| Crystal | Space group | System | Functional | Calculated band-gap energy [eV] | observed |
|---|---|---|---|---|---|
| Sc₂BiRuO₆ | No. 146 | - | DFT (PBEsol) | 0.0 | - |
| Co6Pd | P-3m1 | +1.5% biaxial strain in the (0001) plane | DFT (PBEsol) | 0.0 | - |
| Sc₂TaVO₈ | No. 82 | -2% biaxial strain in the (001) plane | vdW-DF-C09 | 2.5 | - |
| HfZrSn₂S₈ | No. 6 | - | PBE+D3(BJ) | 0.8 | - |
| MoVS₂Se₂ | No. 187 | -1.5% biaxial strain in the (0001) plane | PBE+rVV10L | 0.0 | - |
| TiVGe₂ | No. 65 | - | PW91 | 0.0 | - |
| wurtzite-stannite Li₂CdGeS₄ | - | - | DFT (PBEsol) | 2.3 | optical gap = 3.1 eV (diffuse-reflectance spectroscopy) |
| In₃GaTe₂Se₂ | No. 156 | +1% biaxial strain in the (0001) plane | HSE06 hybrid DFT | 0.7 | - |
| anatase-type tin dioxide | - | - | HSE06 hybrid DFT | 3.3 | SnO2 (tetragonal): band gap = 3.6 eV (bulk value) |
| BaSrZr₂Se₆ | No. 187 | on the lattice of BaSrZr2S6 | HSE06 hybrid DFT | 0.0 | - |
| SiGe | No. 8 | - | HSE06 hybrid DFT | 1.0 | Si0.5Ge0.5 (alloy, amorphous): optical gap = 1.43 eV (film, hydrogenated a-Si,Ge:H, about 50 at.% Ge, magnetron sputtered, Tauc plot) |
| Ba₂MgCl₄I₂ | No. 139 | at 0.5 GPa | HSE06@PBE | 4.6 | - |
| Ta₂VN₃ | No. 174 | - | DFT (PBE) | 0.0 | - |
| InAlBN₃ | No. 156 | - | DFT (PBE) | 0.9 | - |
| 3R-molybdenum disulfide | No. 160 | at 2 GPa | PBE+D3(BJ) | 0.6 | - |
| Ga₂AlInSe₆ | No. 8 | - | DFT (PBE) | 0.5 | - |